compound, space group, functional, result
Sc₂HfRu₃, "P-3m1, trigonal", r2SCAN meta-GGA, K_0 172 GPa
La2MgPd3As4, P-4m2, r2SCAN meta-GGA, absorption cross section per unit volume of a small sphere in water from 400 to 700 nm 14 μm²/μm³; absorption cross section per unit volume of a small sphere in water from 700 to 1350 nm 7.7 μm²/μm³
TiNi₃Ge₂, "P6₃/mmc, hexagonal", r2SCAN meta-GGA, ΔH_f -0.42 eV per atom
Y11Sn10, I4/mmm, r2SCAN meta-GGA, mean Bader basin volume V_Bader of Y 18.1 Å^3; mean Bader basin volume V_Bader of Sn 38.0 Å^3
Zr₅PdIn₄, "P4/mmm, tetragonal", r2SCAN meta-GGA, "number of electrons in occupied 5p states per In atom 2.3; indium 5p band centre (filled states only, Fermi level at zero) -2.75 eV"
VAuGa, "P2₁/m, monoclinic", r2SCAN meta-GGA, mean atoms-in-molecules (AIM) charge on V 0.82 e; mean atoms-in-molecules (AIM) charge on Au -1.00 e; mean atoms-in-molecules (AIM) charge on Ga 0.19 e
CaLa₂Rh₄Sb₃, "P-4m2, tetragonal", r2SCAN meta-GGA, theoretical energy band gap 0.00 eV
BaPd₂Ge₃, "Cmcm, orthorhombic", r2SCAN meta-GGA, average volume per atom 21.8 Å3/atom